When CoCu$_{2}$BaSe$_{4}$ in No. 40 is calculated with DFT (r2SCAN), the minimum cobalt–selenium bond distance d$_{min}$ is 2.32 Å, the minimum copper–selenium bond distance d$_{min}$ is 2.38 Å and the minimum barium–selenium bond distance d$_{min}$ is 3.32 Å.

We ran r2SCAN+rVV10 on BiLi$_{3}$I$_{6}$ in No. 5 and found that its minimum lithium–iodine bond distance d$_{min}$ is 2.90 Å and its minimum bismuth–iodine bond distance d$_{min}$ is 3.06 Å.

We ran r2SCAN+U on CoTeO$_{3}$ in No. 62 and found that its minimum tellurium–oxygen bond distance d$_{min}$ is 1.91 Å and its minimum cobalt–oxygen bond distance d$_{min}$ is 2.09 Å.

When V$_{5}$Sn$_{3}$Li$_{4}$O$_{16}$ in No. 1 is calculated with r2SCAN+U, the minimum lithium–oxygen bond distance d$_{min}$ is 1.75 Å, the minimum vanadium–oxygen bond distance d$_{min}$ is 1.81 Å and the minimum tin–oxygen bond distance d$_{min}$ is 2.02 Å.

We ran r2SCAN+U on PuCoBaO$_{5}$ in No. 15 and found that its minimum cobalt–oxygen bond distance d$_{min}$ is 1.96 Å, its minimum plutonium–oxygen bond distance d$_{min}$ is 2.03 Å and its minimum barium–oxygen bond distance d$_{min}$ is 2.60 Å.

When ordered TiTa$_{0.5}$Nb$_{0.5}$ in No. 63 is calculated with DFT (r2SCAN), the NN Nb–Nb separation is 2.73 Å, the minimum tantalum–niobium bond distance d$_{min}$ is 2.78 Å and the NN Ti–Ti separation is 2.78 Å.

We ran DFT (r2SCAN) on ScSe$_{3}$O$_{9}$ in No. 9 and found that its minimum selenium–oxygen bond distance d$_{min}$ is 1.60 Å and its minimum scandium–oxygen bond distance d$_{min}$ is 2.05 Å.

We ran r2SCAN+U on Sr2NiF8 in C2/m and found that its minimum nickel–fluorine bond distance d$_{min}$ is 1.76 Å and its minimum strontium–fluorine bond distance d$_{min}$ is 2.38 Å.

When LiNiTc2O8 in P-3m1 is calculated with r2SCAN+U, the minimum technetium–oxygen bond distance d$_{min}$ is 1.69 Å, the minimum nickel–oxygen bond distance d$_{min}$ is 2.08 Å and the minimum lithium–oxygen bond distance d$_{min}$ is 2.11 Å.

When Pt$_{3}$Ni$_{4}$ in No. 146 is calculated with DFT (r2SCAN), the NN Ni–Ni separation is 2.56 Å and the minimum nickel–platinum bond distance d$_{min}$ is 2.56 Å.

We ran r2SCAN+rVV10 on CuRbTeSe$_{3}$ in No. 11 and found that its minimum copper–selenium bond distance d$_{min}$ is 2.43 Å, its minimum tellurium–selenium bond distance d$_{min}$ is 2.69 Å and its minimum rubidium–selenium bond distance d$_{min}$ is 3.39 Å.

When MnBi$_{2}$CaO$_{6}$ in No. 146 is calculated with r2SCAN+U, the minimum manganese–oxygen bond distance d$_{min}$ is 1.91 Å, the minimum calcium–oxygen bond distance d$_{min}$ is 2.21 Å and the minimum bismuth–oxygen bond distance d$_{min}$ is 2.30 Å.